Computed values

We ran GGA-PBEsol on hexagonal wurtzite AlN ((0001)-oriented film, +1% biaxial strain) (remark: the same calculation in r2SCAN+rVV10 missed its lab check) and found that its kt² is 10.0 %.
We ran r²SCAN on r²SCAN+rVV10 geometries on a C atom (in C6H10; bonded to 2 H and 2 C; one of 2 alike) of reacted 3-hexyne (turned into C7H13 (with CH3 from the slab, on Si)) on silylated SiO2 (α-cristobalite, (101) face) with 2.4 –OSi(CH₃)₃ and 2.4 residual OH per nm² (adsorbed at an areal density of 0.61/nm²) (remark: one of several forms of this termination; other products may be lower) and found that its C Bader charge (ground state) is 0.08 e, its Bader charge on C in the core-hole state, including the charge of the hole is -1.07 e, its increase in the adsorbate's Bader electron population with the core hole (an overestimate of the charge transfer) is 0.24 and its spread of initial-state C 1s binding-energy shifts over like sites (maximum minus minimum) is 0.32 eV.
When the gas-phase reaction TeH(SiH3) → TeH + SiH3 is calculated with PBE0-D3(BJ) (remark: spin-orbit coupling is treated only roughly), the bond dissociation enthalpy at 298 K is 258.1 kJ mol⁻¹ and the reaction entropy at a temperature of 298 K and a pressure of 1 bar is 132 J/(mol K).
We ran RPBE on NbN in Fm-3m (fully relaxed (001)[110] shear deformation) (remark: not checked against measurements; in r2SCAN the structure is unstable, or nearly so, even before it's strained; another distortion may set in much earlier; earlier instabilities weren't tested) and found that its γ_eng at τ_peak is 42 %.
When an O atom (bonded to 3 Ga; 2.88 Å from the defect) at interstitial H (charge -1; as H on metal; nearest metals Ga at 1.6 Å, Ga at 1.9 Å, Ga at 2.8 Å, Ga at 2.9 Å and Ga at 2.9 Å) in glassy Ga2O3 is calculated with LAK on r²SCAN geometries (remark: such values missed their lab check; a learned potential made the glass; usually not the lowest form at this charge), the ¹⁷O quadrupole coupling constant (C_Q) is 5.62 MHz.
When the aqueous cleavage of the In-O bond of [In(OH)3-OSi(OH)3]⁻ (a cluster model of a silicate of In) by F⁻ (3 additional explicit water molecules, 1 M etchant, pathway in which the metal first binds the incoming group) is calculated with r²SCAN-D4/SMD//B3LYP-D4 (remark: this method missed its lab check; continuum solvation is poor at so high a charge; includes the metal's uptake of water; the metal may hold too few waters; forms with a further bridge, which can be much lower, were left out), the product-complex free energy at 25 °C, referenced to the free reactants is 2.1 kJ mol⁻¹.
We ran HSE06 hybrid DFT on an Al monovacancy (VAl) in theta-Al2O3 (most stable geometry for each charge state) (remark: the supercell may bias an open shell's anisotropy; not checked against measurements) and found that its gradient of formation energy against tensile biaxial strain, (001) plane, charge -2, p-type limit (EF at VBM) is 200 meV/% and its formation energy change per unit tensile strain under [100] uniaxial stress, q = -2, EF at the valence band maximum is -45 meV/%.
When Ge at the Ga position (GeGa) in ZB GaAs (q = +1, without phonon-carrier scattering) is calculated with r²SCAN + T-matrix and Boltzmann transport (remark: this method missed its lab check on dopants that give free carriers; the defect's scattering is probably a little low), the 300 K lattice thermal conductivity at a defect density of 1E17 cm-3 is 42.6 W/m-K, the phononic thermal conductivity at 300 K with 1 × 10¹⁸ defects per cubic centimeter is 42.5 W/m-K, the lattice thermal conductivity (LTC) with 1 × 10^19 defects/cm^3 at T = 300 K is 42.3 W/m-K, the phonon thermal conductivity at 300 K and a defect density of 1 × 10²⁰ cm⁻³ is 40.2 W/m-K and the phonon heat conductivity for 1 × 10²¹ defects per cubic centimeter at 300 K is 30.7 W/m-K.
When an O vacancy with added 2 H near the interface of Si4O5N2 on Si(001) (0.3 Å into the amorphous Si4O5N2 from interface 1) is calculated with HSE06 hybrid DFT (remark: one site in one model), the total spin moment in charge state 0 is 0.00 μB.
When the reaction of F⁻ with the Si(SiH3)3–Cl cluster model of halogen-etched Si that breaks the Si–Cl bond in water (1 further explicit water, etchant at 1 mol/L, associative path) is calculated with r²SCAN-D4/SMD//B3LYP-D4 (remark: this method missed its lab check; no saddle was found, so a constrained structure stands in for it; with so few waters the separated reactants lie too high, so the etchant seems too reactive), the ΔG‡(TS1) vs. separated reactants (Si–F formation, 25 °C) is 25.1 kJ mol⁻¹ and the Gibbs energy at 25 °C of the second transition state, where the silicon–chlorine bond breaks, referenced to infinitely separated reactants is -21.7 kJ mol⁻¹.
We ran r²SCAN+rVV10//rev-vdW-DF2 on ScHI2 on Al/Sc-terminated Al3Sc(111) (remark: the same calculation in rev-vdW-DF2 missed its lab check) and found that its energy of formation from Sc(s), HI(g) and H2(g) is -5.78 eV.
When a-InGaZnO (In:Ga:Zn = 4:1:1) with one O atom replaced by N (former O site (4 × In, originally 2.14, 2.18, 2.24, 2.40 Å), EF at CB edge, vs. 1/2 N2 and 1/2 O2) is calculated with HSE06 hybrid DFT (remark: a learned potential made the glass; not checked against measurements, and a related check on crystals missed; a single hole may be bound too weakly; one site in one model), the E^f (q = 0) is 4.81 eV.
We ran HSE06 hybrid DFT on substitutional hydrogen on an oxygen site, H_O, in amorphous indium gallium zinc oxide (In:Ga:Zn = 4:2:3) (remark: a learned potential made the glass; not checked against measurements; the RPA puts such levels lower in energy; leaves out sites that trap nothing; some of its traps are shallow in r2SCAN, and may ionise in a larger cell) and found that its σ of ε(+1/-1) over sites is 0.24 eV and its standard deviation of the (+1/-1) charge transition level over sites, after any downhill hop in each charge state is 0.19 eV.
When the reaction O-H* + HfCp(NMe2)3 → O-Hf(C5H5)(NMe2)2* + HNMe2 (HfCp(NMe2)3 = (cyclopentadienyl)tris(dimethylamido)hafnium) at a full inhibitor layer of benzenethiol (bound by PhSH + OH* → C6H5S* + H2O; 4.2 per nm²) on amorphous HfO2 with 6.7 OH per nm² (1.19 nm² cell) is calculated with r²SCAN+rVV10 (remark: a surface atom is drawn up, over an unknown barrier; an unconfirmed saddle; one patch of a glass that a learned potential made), the interatomic distance between the reacting hydrogen and nitrogen atoms at the transition state is 1.72 angstrom, the interatomic distance between the reacting hafnium and oxygen atoms at the transition state is 2.55 angstrom, the interatomic distance between the reacting oxygen and hydrogen atoms at the transition state is 1.05 angstrom and the interatomic distance between the reacting hafnium and nitrogen atoms at the transition state is 2.22 angstrom.
When the reaction HfCl4 → HfCl3* + Cl* at a full inhibitor layer of thiophene (bound by thiophene → C4H4S*; 2.5 per nm²) on bare Ru(0001) (1.57 nm² cell) is calculated with r²SCAN+rVV10 (remark: not checked against measurements), the reaction energy to the adsorbed products, relative to the separated reactants is -1.19 eV.
When CH3N(ads) → CH2N(ads) + H(ads) on Si-terminated tetragonal WSi2(112) is calculated with harmonic transition-state theory on rev-vdW-DF2 (remark: this method missed its lab check on barriers; the surface itself rearranges), the log₁₀ of the forward rate constant kf (s⁻¹) at 200 °C is -0.3, the log₁₀ of the forward rate constant kf (s⁻¹) at 300 °C is 2.1, the log₁₀ of the forward rate constant kf (s⁻¹) at 400 °C is 3.7 and the common logarithm of the rate constant of the back reaction in s⁻¹ per site, at 300 °C and unit coverages is 1.9.
We ran r2SCAN meta-GGA on an O atom (bonded to 3 Ga; 2.91 Å from the defect) at an O vacancy (charge 0; the missing O was bonded to 3 Ga; nearest metals Ga at 1.4 Å, Ga at 1.6 Å, Ga at 2.3 Å, Ga at 3.4 Å and Zn at 3.4 Å) in gallium zinc oxide (amorphous, 2 Ga per 1 Zn) (remark: not checked against measurements; a learned potential made the glass; with the core hole its sign may differ) and found that its O 1s BE shift (initial state only) vs. mean O BE of the defect-free film is -0.19 eV and its initial-state contribution to the O 1s binding energy shift, referenced to the same atom with no defect present is -0.09 eV.
We ran ωB97M-V//ωB97X-D3(BJ) on gaseous BH(OH2) (name: aquahydridoboron) (remark: not checked against measurements; a structure keeps a stray imaginary mode; the neutral has a lower form; more diffuse functions might bind the anion more) and found that its adiabatic EA (anion relaxes to weakly associated fragments) is 3.59 eV.
When the aqueous-phase reaction between OH⁻ and SiH2(OH)–OSiH3 (hydrogen silsesquioxane cluster model) that breaks the Si–O bond (3 additional explicit water molecules, 1 M etchant, associative mechanism) is calculated with LC-ωPBE-D3(BJ)/SMD//B3LYP-D4 (remark: this method missed its lab check; the change with temperature is unreliable), the log10 of the reaction rate per bond in 1/s from the Eyring equation at 80 °C with 1 M etchant is 5.4.
When the reaction cyclo[CH(SiH)CHCHCHCH]* → cyclo[CH(Si)CHCHCHCH]* + H* on Si-terminated TiSi(210) (axes b < c < a) is calculated with RPBE//rev-vdW-DF2 (remark: not checked against measurements), the ΔE_rxn (species adsorbed separately) is 0.26 eV.
When the gas-phase dissociation InMe3(NHMe2)⁺ → InMe3⁺ + HNMe2 is calculated with ωB97M-V//ωB97X-D3(BJ) (remark: not checked against measurements), the fragmentation energy at 0 K is 1.46 eV.
When the gas-phase dissociative ionization e⁻ + NbF2Cl3 → NbF2Cl2⁺ + Cl + 2 e⁻ is calculated with PBE0-D3(BJ)//ωB97X-D3(BJ) (remark: not checked against measurements), the thermochemical reaction threshold ΔE(0 K) is 11.24 eV.
We ran r²SCAN+rVV10 on atomic F adsorbed on 4H-SiC(0001), with one OH on each top Si atom (areal density of adsorbates: 1.02 nm⁻²) (remark: a self-trapped state could be lower; the gap nearly closes, so it's sensitive to the cell and method; an idealized termination) and found that its non-local van der Waals contribution to the adsorption energy is -0.06 eV, its change in vibrational zero-point energy (ZPE) due to adsorption is 0.05 eV and its highest harmonic ν̃ of the adsorbate is 338 cm⁻¹.
We ran PBEsol on rescaled r²SCAN geometries on a freestanding (001) thin film (t = 0.64 nm) of TiSi2 in Fddd (a < b < c setting, 3 atomic layers thick, ordered N adlayer on the top surface at 5.1 atoms/nm², T = 300 K, transport along [100]) (remark: not checked against measurements) and found that its ballistic conductance normalised to width is 3.24 G₀/nm, its area-specific ballistic conductance G_bal/A is 0.394 ×10¹⁵ S/m², its per-area ballistic conductance ratio (G/A)/(G/A)_bulk is 0.586, its conductivity relative to bulk at the same constant relaxation time is 0.338 and its ballistic conductance relative to the clean film along the same crystal direction is 0.634.
When the CH3C(O)CC(CH2)O* + O* → CH3C(O)CC(CH)O* + OH* step on the (110) surface of Mo is calculated with r²SCAN+rVV10//rev-vdW-DF2 (remark: the same calculation in rev-vdW-DF2 missed its lab check), the transition-state energy relative to the separately adsorbed reactants is 1.56 eV.
We ran ωB97M-V//r²SCAN+rVV10 on hexafluoroacetylacetone (enol) adsorbed on amorphous Si2N2O with 1.7 NH2, 3.4 OH and 3.4 NH per nm² (adsorbed as the whole molecule, 0.85 per square nanometre) (remark: not checked against measurements; one small patch, and a learned potential made the glass; the surface is metastable, as it has a lower form; at best metastable, as a reacted form is lower in r2SCAN+rVV10) and found that its adsorption energy (negative if bound) is -0.97 eV.
We ran ωB97X-D3(BJ) on gaseous Mg(NMe2)2 (name: bis(dimethylamido)magnesium) and found that its distance from central Mg to ligand N is 1.895 angstrom and its θ(N–Mg–N) is 180 deg.
When one H2O molecule in organosilicate glass (SiCOH) with one methyl group to three Si (modelled as Si30C10O55H30) (at one cell's lowest site, centred 2.68 Å from the nearest atom of the undisturbed glass, closest contact H to O 2.14 Å) is calculated with rev-vdW-DF2 on r²SCAN+rVV10 geometries (remark: not checked against measurements; the glass is a bond-switching model), the dissolution energy (referenced to the free gas, negative if favorable) is -0.45 eV.
When a 5-layer stack of BN in Ab Ca Ab Bc Cb stacking (sites labeled bottom to top, uppercase for anions and lowercase for cations) is calculated with HSE06 on r²SCAN+rVV10 geometries (remark: not checked against measurements), the M-valley conduction band edge Ec relative to the vacuum level on the upper side is -0.988 eV, the projected weight of the lowest-energy conduction band state on layer 1 from the bottom is 1 %, the projected weight of the lowest-energy conduction band state on layer 2 from the bottom is 7 %, the projected weight of the lowest-energy conduction band state on layer 3 from the bottom is 23 %, the projected weight of the lowest-energy conduction band state on layer 4 from the bottom is 44 % and the projected weight of the lowest-energy conduction band state on layer 5 from the bottom is 25 %.
When a Ge monovacancy (VGe) in zinc blende Si0.5Ge0.5 in F-43m (an ordered alloy, charge -1, spin 1/2, about Cs symmetry, nucleus: Ge with 4 Si at 2.40 to 2.47 Å, 5.62 Å from the atom with the most spin) is calculated with PBEsol on HSE06 geometries (remark: a lower, rearranged state exists; the state is in doubt; the ground state is unsure; the isotropic part lacks core polarization), the ⁷³Ge Fermi contact hyperfine interaction is -20.2 MHz and the anisotropic ⁷³Ge hyperfine coupling constant b (A∥ = a + 2b) is -2.47 MHz.
We ran r²SCAN+rVV10 on the removal of one surface atom as SF4(g) on monolayer MoS2 with 5.7 S per nm² replaced by F (in-plane supercell area: 1.40 nm2) (remark: not checked against measurements; a rebuilt layer, which a real surface needn't reach; an upper bound) and found that its E_rem, lowest value among the sites found, any ligands sourced from the surface is 13.59 eV.
We ran r²SCAN-D4/SMD//B3LYP-D4 on the aqueous cleavage of the Si-O bond of Si-OH at a corner of the cube Si8O12, whose other corners bear H (a cluster model of SiO2) by HF with H3O⁺ (associative mechanism, 3 additional explicit waters, preformed etchant complex at 1 mol/L) (remark: this method missed its lab check; in ωB97M-V/SMD it lies below a neighboring minimum, so is no barrier from that side) and found that its relative free energy of the second transition structure (H transfer) at 25 °C, with the sum of the isolated reactants set to zero is 33.3 kJ mol⁻¹.